Formula & Symmetry & Functional & Remark & Heat of formation [eV per atom] & measured \\
\hline
trigonal V3CoNi2Si3 & P3m1, No. 156 & HSE06 hybrid DFT & doubtful: it includes the strain energy of another functional's geometry & -0.02 & - \\
B1 ThC & - & DFT (PBEsol) & - & -0.28 & formation enthalpy -29.6 kcal/mol (298.15 K, combustion calorimetry) \\
Ta3V3Si2 & R32 & HSE06 hybrid DFT & - & -0.40 & - \\
monoclinic AgSbSe3 & C2/m, No. 12 & PET-OMat-S (machine-learned potential) & - & -0.13 & - \\
triclinic K4In4As3P & P1, No. 1 & r2SCAN meta-GGA & - & -0.57 & - \\
CaIrO4 & P21/c & HSE06 hybrid DFT & doubtful: it includes the strain energy of another functional's geometry & -1.30 & - \\
hexagonal NbIrIn & P-62m, No. 189 & r2SCAN+D3(BJ)+SOC & doubtful: it includes the strain energy of another functional's geometry & -0.36 & - \\
rhombohedral ScGeBiTe4 & R3m, No. 160 & DFT-LDA & - & -0.51 & - \\
CdZn4S2Te3 & R3m & PET-OMAD-S (machine-learned potential) & - & -0.50 & - \\
tetragonal Cs2CaI4 & I4/mmm, No. 139 & HSE06 hybrid DFT & - & -1.83 & - \\
monoclinic Sr2CaI6 & C2/m, No. 12 & r2SCAN+D3(BJ) & - & -2.17 & - \\
trigonal Sc3GeS2 & P-3m1, No. 164 & HSE06 hybrid DFT & doubtful: it includes the strain energy of another functional's geometry & -1.67 & - \\